[MS-PBEl] CuTiZr2 in P4/mmm, (110) facet, 4.3 Å thick film: electron work function = 3.8 eV
[optB86b-vdW] L12 Fe3Ni in Pm-3m, (111) facet, 4.0 Å thick film: electron work function = 5.0 eV
[r2SCAN meta-GGA] Ge2NiSr in R-3m, (11-20) facet, 4.0 Å thick film: electron work function = 3.4 eV
[DFT-LDA] PtPd8Zn2 in C2/m, (100) surface, 6.7 Å film: electron work function = 4.8 eV
[v2-sregTM] In2Rh2Sn in P-3m1, (10-10) facet, 11.5 Å thick film: electron work function = 4.5 eV
[HSE06 hybrid DFT] CaNi4Sb2 in I4/mcm, (100) facet, 7.6 Å thick film: electron work function = 4.4 eV
[DFT (PBEsol)] InSb2Ti6 in P-62m, (10-10) facet, 18.8 Å thick film: electron work function = 4.0 eV
[HSE06 hybrid DFT] K2IrBr6 in Fm-3m, (111) surface, 5.9 Å film (remark: doubtful: the cells may be in different spin or electronic states, so their differences needn't come from the stated change): electron work function = 6.7 eV
[HSE06 hybrid DFT] CoSi (cobalt monosilicide) in Pnma, (100) facet, 5.3 Å thick film (remark: doubtful): electron work function = 4.9 eV [lab value: CoSi (P213): work function = 4.87 eV (polycrystal)]
[r²SCAN+SOC] S6TaZr2, neutral missing S atom (next to 2 Ta and 1 Zr) in a sheet, supercell of 27 atoms: electron work function = 5.3 eV
[WC] Ca8Ga2Si in C2/m, (110) facet, 9.9 Å thick film: electron work function = 2.8 eV
[DFT (PBEsol)] Hf2S3Te, neutral Te-on-S antisite (site 3 of 3) in a sheet, supercell of 36 atoms (remark: doubtful): electron work function = 5.0 eV
[HSE06 hybrid DFT] AlAu in P4/nmm, (100) facet, 10.6 Å thick film: electron work function = 4.5 eV
[WC] Co5Ga6Ni in Cmmm, (010) facet, 6.0 Å thick film: electron work function = 4.8 eV
[BLYP] LaPd2Zr, (110) thin film, about 7 Å thick, orientation given in the ordered crystal's axes, with lutetium in place of the outermost lanthanum: electron work function = 2.8 eV
[GAM] BaIn2Y in P4/mmm, (110) facet, 8.3 Å thick film: electron work function = 3.0 eV
[HSE06 hybrid DFT] Au2InY, (11-20) thin film, about 9 Å thick, orientation given in the ordered crystal's axes, with copper in place of the outermost gold (remark: doubtful: this k-mesh is coarse for a metal): electron work function = 3.7 eV
[HSE12s] Ta in Im-3m, (311) surface, 3.5 Å film: electron work function = 4.0 eV [lab value: Ta (bcc (A2), Im-3m): work function = 4.3 eV (photoemission)]
[DFT-LDA] AlCaSi in I41md, (100) facet, 12.6 Å thick film: electron work function = 3.8 eV
[r²SCAN+D4] Ag5Cu4 in Fmmm, (010) facet, 8.1 Å thick film: electron work function = 4.3 eV
[BEEF-vdW] FeRh5Ga4 in P4/mmm, (110) surface, 6.3 Å film: electron work function = 4.9 eV
[vdW-DF3-opt2] AuCuPt4 in P4/mmm, (110) facet, 7.8 Å thick film: electron work function = 5.8 eV
[HSE06 hybrid DFT] Al3Ni4Zn in P4/mmm, (110) facet, 10.1 Å thick film: electron work function = 4.8 eV
[DFT (PBEsol)] CoSe4Ti2, (110) thin film, ~10 Å thick: electron work function = 4.8 eV